Calculations on a neutral Co-on-Y antisite in Y2Co2Zn (P4/mbm) (30-atom cell) with DFT-HSE06 yield a DOS near EF (about ±0.4 eV) of 0.502 states/eV per atom, a spin polarization near the Fermi level of -14.88 %, a total magnetic moment per cell of 14.92 μ_B and a largest atomic spin magnetic moment of 2.149 μ_B.

Calculations on IrGe4 (P3121) with DFT-PBEsol yield a DOS near EF (about ±0.4 eV) of 0.253 states/eV per atom.

With DFT-PBEsol, we obtain for a neutral gallium-on-platinum antisite defect in Rh-Pt-Ga compound Rh₃PtGa₂ (#10) (simulation box of 24 atoms) a DOS near EF (about ±0.4 eV) of 0.642 states/eV per atom.

With DFT-r2SCAN, we obtain for YSc₃BiTe₃ (yttrium scandium bismuth telluride) (#38) a DOS near EF (about ±0.4 eV) of 0.678 states/eV per atom, a Hill shear modulus of 33.32 GPa, an isotropic Young's modulus in the Voigt–Reuss–Hill (VRH) scheme of 85.22 GPa, an enthalpy of mixing ΔH_mix from the Cmmm end members Sc₄BiTe₃ and Y₄BiTe₃ of 10.22 meV/atom, a Hill-averaged Poisson ratio of 0.279 and a polycrystalline longitudinal elastic wave velocity vl of 4.160 km/s.

With DFT (LDA), we obtain for a neutral Ag vacancy (site 3 of 3) in Pd2Ag5 (C2/m) (28-atom cell) a DOS near EF (about ±0.4 eV) of 0.298 states/eV per atom.

Calculations on bromine on the selenium site (site 2 of 2) in Y₅SbSe₄ (#12) (site fraction 1/20) with DFT-r2SCAN yield a DOS near EF (about ±0.4 eV) of 0.475 states/eV per atom.

With DFT-r2SCAN, we obtain for a neutral platinum-on-silicon antisite defect in Zr₂PtSi₂ (zirconium platinum silicide) (#71) (simulation box of 35 atoms) a DOS near EF (about ±0.4 eV) of 0.513 states/eV per atom.

With AM05, we obtain for Sr₃InO (strontium indium oxide) (#221) a DOS near EF (about ±0.4 eV) of 0.671 states/eV per atom.

With r²SCAN+D3(BJ), we obtain for a neutral vacant gallium site (site 3 of 3) in Ga₃BN₂As₂ (#8) (simulation box of 32 atoms) a DOS near EF (about ±0.4 eV) of 0.112 states/eV per atom.

Calculations on In substituting for Sc in LaSc2O4 (I41/amd) (1 in 8) with DFT-HSE06 yield a DOS near EF (about ±0.4 eV) of 0.025 states/eV per atom.

Calculations on ScSn₂Ge (scandium tin germanide) (#63) with DFT-HSE06 yield a DOS near EF (about ±0.4 eV) of 0.286 states/eV per atom.

Calculations on a neutral palladium-on-copper antisite defect in Y-Pd-Cu compound Y₄Pd₃Cu (#25) (simulation box of 32 atoms) with DFT-r2SCAN yield a DOS near EF (about ±0.4 eV) of 0.637 states/eV per atom.

Calculations on Au substituting for Pd (10-fold site) in Ti3Co2Pd2As4 (Pm) (1 in 6) with DFT-r2SCAN yield a DOS near EF (about ±0.4 eV) of 0.605 states/eV per atom.

With DFT-PBEsol, we obtain for germanium on the nickel site in Ba₂NiBiO₆ (barium nickel bismuth oxide) (#225) (site fraction 1/4) a DOS near EF (about ±0.4 eV) of 0.504 states/eV per atom.

Calculations on a neutral vacant nitrogen site in Zr₆NO₂ (#58) (simulation box of 36 atoms) with DFT-PBEsol yield a DOS near EF (about ±0.4 eV) of 0.608 states/eV per atom.

Calculations on indium on the palladium site (site 2 of 3) in La-Pt-Pd compound La₄PtPd₃ (#25) (x_In = 16.7%) with rMS-RPBEl yield a DOS near EF (about ±0.4 eV) of 0.748 states/eV per atom.